[HSE] ZnLiBN2 [I-4m2]: bulk modulus = 99 GPa
[HSE] La4SbP2S [P2/m]: bulk modulus = 72 GPa
[HSE] Na2SiMoN4 [I-4], on the lattice of Na2GeMoN4: bulk modulus = 69 GPa
[r²SCAN] ZnAg2SiTe4 [I-4]: bulk modulus = 48 GPa
[r²SCAN] scandium oxide (Sc3O) [P6_3/mcm]: bulk modulus = 86 GPa
[MACE-MPA-0 (machine-learned potential)] HfNi8 intermetallic [I4/mmm]: bulk modulus = 182 GPa
[GGA-PBEsol] Au2LiSb [P4/mmm]: bulk modulus = 91 GPa
[r²SCAN] lithium lanthanum telluride (LiLaTe2) [R-3m]: bulk modulus = 31 GPa
[r²SCAN] tungsten gallium carbide (W2GaC) [P6_3/mmc]: bulk modulus = 223 GPa
[HSE] KIrS2 [R-3m]: bulk modulus = 78 GPa
[GGA-PBEsol] Rb3CsP2Cl10 [Pmm2]: bulk modulus = 12 GPa
[GGA-PBEsol] V2CrMo intermetallic [P4/mmm]: bulk modulus = 238 GPa